Calculated properties

TlRh2SbO6 (No. 148), temperature: 300; Boltzmann equation in PET-MAD, on a structure that the potential relaxed and DFT didn't; mean lattice thermal conductivity at 300 K by the Boltzmann equation in a learned potential: 12.08 W/(m K); lattice thermal conductivity in its best direction at 300 K by the Boltzmann equation in a learned potential: 17.96 W/(m K); lattice thermal conductivity in its worst direction at 300 K by the Boltzmann equation in a learned potential: 0.31 W/(m K); ratio of the best direction's lattice thermal conductivity to the worst's at 300 K by the Boltzmann equation in a learned potential: 57.32; mean lattice thermal conductivity with one isotope of each element at 300 K by the Boltzmann equation in a learned potential: 12.37 W/(m K); mean width of the phonons, as a share of their frequency, at 300 K by the Boltzmann equation in a learned potential: 3.0 %